Simulation summary

UCeO₅ (C2/c) by r²SCAN → average volume of cerium atoms by Bader partitioning 16.1 Å^3, average volume of uranium atoms by Bader partitioning 14.5 Å^3, average volume of oxygen atoms by Bader partitioning 16.4 Å^3
MnEr₆Te₂ (P6̄2m) by r2SCAN+rVV10 → average volume of erbium atoms by Bader partitioning 21.4 Å^3, average volume of manganese atoms by Bader partitioning 30.7 Å^3, average volume of tellurium atoms by Bader partitioning 37.4 Å^3
Zn₅CuTi₄ (P4/mmm) by r²SCAN → average volume of titanium atoms by Bader partitioning 12.2 Å^3, average volume of copper atoms by Bader partitioning 12.9 Å^3, average volume of zinc atoms by Bader partitioning 17.2 Å^3
HgNpO2(TeO3)2 (C2/m) by r2SCAN+rVV10 → average volume of mercury atoms by Bader partitioning 20.4 Å^3, average volume of neptunium atoms by Bader partitioning 14.4 Å^3, average volume of tellurium atoms by Bader partitioning 17.7 Å^3, average volume of oxygen atoms by Bader partitioning 14.5 Å^3
Pd₆MnSb₂ (C2/m) by r²SCAN → average volume of manganese atoms by Bader partitioning 11.2 Å^3, average volume of palladium atoms by Bader partitioning 16.6 Å^3, average volume of antimony atoms by Bader partitioning 17.9 Å^3
La4ScZn (P4/mmm) by r²SCAN → average volume of lanthanum atoms by Bader partitioning 33.2 Å^3, average volume of scandium atoms by Bader partitioning 31.3 Å^3, average volume of zinc atoms by Bader partitioning 28.1 Å^3
C8H8BF2LiN2O4 (P21/m) by r2SCAN+rVV10 → average volume of fluorine atoms by Bader partitioning 14.9 Å^3
Pd₂Ir₂La₃Ge₄ (Immm) by r²SCAN → average volume of lanthanum atoms by Bader partitioning 21.5 Å^3, average volume of iridium atoms by Bader partitioning 20.9 Å^3, average volume of palladium atoms by Bader partitioning 23.4 Å^3, average volume of germanium atoms by Bader partitioning 19.1 Å^3
Ba3AlO4F (Pnma) by r²SCAN → average volume of barium atoms by Bader partitioning 23.4 Å^3, average volume of aluminum atoms by Bader partitioning 3.4 Å^3, average volume of oxygen atoms by Bader partitioning 16.3 Å^3, average volume of fluorine atoms by Bader partitioning 15.2 Å^3
K2NaSnCl5 (Cmc21) by r2SCAN+rVV10 → average volume of potassium atoms by Bader partitioning 21.9 Å^3, average volume of sodium atoms by Bader partitioning 9.6 Å^3, average volume of tin atoms by Bader partitioning 25.5 Å^3, average volume of chlorine atoms by Bader partitioning 35.1 Å^3
LaBO3 (P-1) by r²SCAN → average volume of lanthanum atoms by Bader partitioning 18.2 Å^3, average volume of boron atoms by Bader partitioning 1.6 Å^3, average volume of oxygen atoms by Bader partitioning 15.2 Å^3
AcO₂H₂Cl (P2₁/m) by r²SCAN → average volume of actinium atoms by Bader partitioning 21.4 Å^3, average volume of oxygen atoms by Bader partitioning 14.9 Å^3, average volume of hydrogen atoms by Bader partitioning 2.9 Å^3, average volume of chlorine atoms by Bader partitioning 30.7 Å^3